Simulation summary

crystal & space group & functional & remark & energy of mixing from Ca2ZnN2 and Sr2ZnN2 in the I4/mmm structure [meV/atom] \\
\hline
SrCaZnN2 & Cmcm & PW91 & doubtful: it includes the strain energy of another functional's geometry & 23.44 \\